Crystal; Space group; System; Functional; Remark; Result
ordered Cs₂Rb₀.₅K₀.₅As; P6̄m2, no. 187; -; LDA; -; ΔE_f -0.49 eV per atom
Al₄CuLa₂Pd₃; P4̄m2, no. 115; -; r2SCAN; -; "a-axis length 4.411 Å; lattice parameter c 10.03 Å; density ρ 6.541 g/cm^3; mean nearest-neighbor separation 2.676 Å"
SrCuSeF; P4/nmm; -; PBEsol; doubtful; "orientationally averaged electronic relative permittivity ε_r,∞ 6.160; orientationally averaged refractive index in the long-wavelength limit 2.482"
GeLi₂Te₃; P1, no. 1; -; PBEsol; -; cell volume per atom 27.3 Å³/atom
CHfTi₂; P6₃/mmc, no. 194; -; PET-OMat-S (machine-learned potential); -; "elastic modulus C44 31.83 GPa; polycrystalline Poisson's ratio ν (Hill average) 0.319; polycrystalline P-wave velocity 4.944 km/s; polycrystalline transverse sound velocity 2.550 km/s; Θ_D (elastic) 341.5 K"
ordered In₀.₈Ga₀.₂N; I4/m, no. 87; -; MACE-MPA-0 (machine-learned potential); -; ΔE_f 0.22 eV per atom
PbSn₅Te₆; C2/m, no. 12; -; PET-OMAD-S (machine-learned potential); -; cell volume per atom 31.4 Å³/atom
Rh3AgCu2Al2; Pmmm; +1.6% uniaxial strain along [010]; r2SCAN+SOC; -; "average DOS within approximately ±0.2 eV of the Fermi level 0.360 states/eV per atom; ΔE vs. the undeformed cell 2.496 meV per atom; uniaxial stress (tension positive) 3.651 GPa"
ErTi3N4; P63/mmc; -; r2SCAN; -; ΔE_f -1.87 eV per atom
Co₃MoSi₄; R3, no. 146; (101̄0) biaxial strain, ε = +1.5%; r2SCAN; -; "average DOS within approximately ±0.2 eV of the Fermi level 0.700 states/eV per atom; ΔE vs. the undeformed cell 5.953 meV per atom; direction-averaged in-plane stress σ_ip (positive for tension) 5.383 GPa"
Mg3STe2; P3m1; -; r2SCAN; without LO-TO splitting; highest optical phonon frequency at Γ 388 cm⁻¹
VSnO4; I41md; spins up-down-up-down; HSE06; -; net spin moment 0.00 μB/atom
Sc5Sb4Te; I4/m; -; LDA; -; average DOS within approximately ±0.2 eV of the Fermi level 0.298 states/eV per atom
Cs₄CuKO₂Te; P4/mmm, no. 123; -; PBEsol; -; wavenumber of the lowest-lying optical phonon at the Brillouin zone centre (negative if imaginary) 22.05 cm⁻¹
K2CuAuC4; P4/mmm; -; PET-MAD-S 1.6+D3(BJ) (machine-learned potential); -; "arithmetic mean of the Voigt and Reuss shear moduli 17.56 GPa; Young's modulus E in the Hill approximation 45.55 GPa; elastic modulus C11 29.74 GPa; elastic modulus C12 15.58 GPa; elastic modulus C13 1.26 GPa; elastic modulus C33 384.2 GPa"
Cu2ZnSnS4; Pmn21; at 8 GPa; AM05; -; theoretical band gap 0.65 eV
IrMoRu₅W; C2, no. 5; -; SOGGA11; doubtful: it includes the strain energy of another functional's geometry; energy relative to the Amm2 ordering 0.306 meV per atom
C₆F₄I₂; P2₁/c, no. 14; -; HSE06+D3; -; theoretical band gap 4.03 eV
ordered SnS₀.₇₅Se₀.₂₅Te; P3m1, no. 156; -; rev-vdW-DF2; doubtful; average DOS within approximately ±0.4 eV of the Fermi level 0.561 states/eV per atom
ScRhGeAl4; P4/mmm; -; HSE06; without LO-TO splitting; highest optical phonon frequency at Γ 370 cm⁻¹
Ag₂Rb₂Se₄Zr; C222, no. 21; pressurized to 1 GPa; LAK; -; median of the optical transition energies 5.614 eV
CuAl2-type AgIn₂; -; -0.75% [001] uniaxial strain; PBEsol; doubtful: the k-mesh, or the interpolation on it, may be too coarse; "ΔE vs. the undeformed cell 0.464 meV per atom; uniaxial stress (tension positive) -0.382 GPa"
ordered Cd₀.₅Zn₀.₅Se₀.₇₅Te₀.₂₅; C2, no. 5; -; HSE06; doubtful: the result may have an error that comes from the set-up or the analysis; reciprocal of the direction-averaged inverse hole effective mass 0.262 m_e
BiGeLiSe₃; P3m1, no. 156; P3m1-ordered, unlike-pair fraction 33%; HSE06; -; cell volume per atom 23.8 Å³/atom